Calculated properties

At the optB86b-vdW level, Nb3Te2 in I4/mmm shows a ΔH_f of -0.3 eV/atom.
According to r²SCAN, Co2Ge4Ho3 in No. 12 has a ΔH_f of -0.7 eV/atom.
According to r²SCAN+rVV10, BiAl2Se4 in P4/nnc has a ΔH_f of -0.9 eV/atom.
At the r²SCAN+U level, BeCo8Nb8O48Sr15 in No. 1 shows a ΔH_f of -2.8 eV/atom.
At the r²SCAN level, O48Pb15ReZr16 in No. 8 shows a ΔH_f of -2.7 eV/atom.
According to r²SCAN, Cu3La in No. 194 has a ΔH_f of -0.1 eV/atom.
At the r²SCAN level, CaPtGa in Pnma shows a ΔH_f of -1.0 eV/atom.
According to r²SCAN, B16RhW15 in No. 5 has a ΔH_f of -0.3 eV/atom.
According to r²SCAN, Al3Ca3O14SbSi2 in No. 150 has a ΔH_f of -3.1 eV/atom.
According to r²SCAN, CrHO2Sr in No. 123 has a ΔH_f of -2.1 eV/atom.
According to B3LYP, antifluorite magnesium germanide in No. 225 has a ΔH_f of -0.4 eV/atom. In the lab, it shows a formation enthalpy of -114 kJ/mol.
According to r²SCAN+rVV10, Dy2PbTe in I41/amd has a ΔH_f of -1.2 eV/atom.
According to r²SCAN+U, NiO6TiW in No. 102 has a ΔH_f of -2.4 eV/atom.
According to r²SCAN, HfN16Pa15 in No. 229 has a ΔH_f of -1.8 eV/atom.
At the r²SCAN level, Mo24Si7P in Im-3 shows a ΔH_f of -0.3 eV/atom.
According to r²SCAN, Nb2O4Sr in No. 57 has a ΔH_f of -2.9 eV/atom.
At the r²SCAN level, AlSiCN in P3m1 (no spin) shows a ΔH_f of -0.9 eV/atom.
At the r²SCAN level, Y2GaSe in Cmcm shows a ΔH_f of -1.4 eV/atom.
At the r²SCAN+D4 level, Hg2I3Te in No. 14 shows a ΔH_f of -0.3 eV/atom.
According to r²SCAN, Ni6Pr3Si2 in No. 229 has a ΔH_f of -0.5 eV/atom.
According to r²SCAN, Bi3GePt2 in No. 6 has a ΔH_f of -0.3 eV/atom.
At the r²SCAN+U level, Al4Ge2Mn13O28Sb2 in No. 12 shows a ΔH_f of -2.3 eV/atom.
According to r²SCAN, Al3GeZr4 in No. 25 has a ΔH_f of -0.6 eV/atom.
According to r²SCAN+rVV10, NbSe4Zr in No. 10 has a ΔH_f of -1.2 eV/atom.
According to r²SCAN, B2O3 (boron oxide) in No. 167 has a ΔH_f of -2.5 eV/atom. In experiments on B2O3 (amorphous), the formation enthalpy is -1254.5 kJ/mol (298 K).
According to r²SCAN+U, LiMnO5P in No. 2 has a ΔH_f of -2.3 eV/atom.
At the r²SCAN level, NdNiP2 in No. 119 shows a ΔH_f of -1.1 eV/atom.
At the r²SCAN+rVV10 level, In4Sb2Se9 in No. 11 shows a ΔH_f of -0.5 eV/atom.
At the r²SCAN level, Cu47MgSn16 in No. 8 shows a ΔH_f of 0.0 eV/atom.
At the r²SCAN+rVV10 level, AlCdSbTe in No. 31 shows a ΔH_f of -0.4 eV/atom.
According to HSE06+D3, BeSe4Zn3 in No. 215 has a ΔH_f of -0.8 eV/atom.
At the r²SCAN level, Al3BC3 in No. 194 shows a ΔH_f of -0.2 eV/atom.